## polar orthorhombic (Pca21) HfO2 with Sc on 3.12% of the cation sites and Ta on 3.12% of the cation sites, stress-free, one quasi-random Hf30ScTaO64 cell, uniform polarization reversal with the polar and spacer layers swapping roles
DFT-LDA results
remark: the same calculation in r2SCAN+rVV10 missed its lab check; real films switch at far lower fields
homogeneous-switching coercive field from the path's steepest slope, forward: 20.9 MV/cm
intrinsic coercive field from the maximum slope of the switching path, backward: 20.9 MV/cm

## aqueous conversion of [RuF4(OH)2]²⁻ (octahedral, triplet) to [RuF4(OH)2]²⁻ (octahedral, singlet)
PBE0-D3(BJ)/SMD//B3LYP-D4 with no outer waters results
remark: not checked against measurements
ΔG⦵ at 25 °C: 83.4 kJ/mol

## Si-O cleavage in Si(OH)3-OPO(OH)2 (cluster model of PSG, etchant: HF, solvent: water), with 3 extra explicit water molecules and 1 M etchant, via an associative route other than the lowest route identified
PBE0-D3(BJ)/SMD//B3LYP-D4 results
remark: this method missed its lab check
largest free energy barrier at 25 °C measured from the reactants or any preceding minimum: 46.7 kJ/mol

## Gd-doped wurtzite AlN with Gd on 33.3% of cation sites, film orientation (0001), -1% biaxial strain, single quasi-random Al32Gd16N48 supercell, lowest unconstrained path located for switching 48 formula units
r2SCAN+rVV10 results
remark: 4f levels left out
volume per cation at the transition state: 25.42 Å^3
saddle-point c/a ratio: 1.610
computed VBM–CBM gap (at the transition state): 2.93 eV

## amorphous Si3N4, reaction Si-N + NH3 → Si-NH2 + H-N of one molecule with one Si-N bond, at one 1.84 Å bond picked as typical, with the attacked Si bonded to 4 N, and the leaving N to 3 Si at angles of 102° and 118° to the bond, in the product
r2SCAN+rVV10 results
remark: a learned potential made the glass; other bonds change too
attacked-Si Bader charge: 3.10 e
atoms-in-molecules (AIM) net charge of the leaving nitrogen: -1.89 e
Bader charge q of the N from the incoming molecule: -1.70 e
Bader charge of the transferred hydrogen: 0.37 e

## P21/c monoclinic phase of HfO2 with Ce dopants occupying 6.25% of cation sites, in-plane lattice fixed to the polar phase's (001) plane at +1% biaxial strain, most stable orientation of this phase, one Hf30Ce2O64 special quasirandom structure
r2SCAN+rVV10 results
Born effective charge Z* of Ce (average): 5.46 e
Born effective charge Z* of Hf (average): 5.16 e
Born effective charge Z* of O (average): -2.59 e

## InGaZnO4 (R3m) with Ta on 25% of the Ga sites (3.1×10²¹ cm⁻³), crystal with Ga and Zn in separate layers, periodic array of neutral dopants, at the undoped r2SCAN lattice, no spin-orbit coupling
TASK on r2SCAN geometries results
remark: not checked against measurements
Ta character of the CBM: 2.2 %
exchange splitting of the conduction band minimum (minority minus majority spin): 0.077 eV

## splitting of surface-bound MoO((CH3)3CN) into surface-bound MoO and (CH3)3CN fragments on the (321) face of molybdenum
optB88-vdW//rev-vdW-DF2 results
remark: this method puts whole depositions too far uphill
reaction energy with each species adsorbed separately: 0.00 eV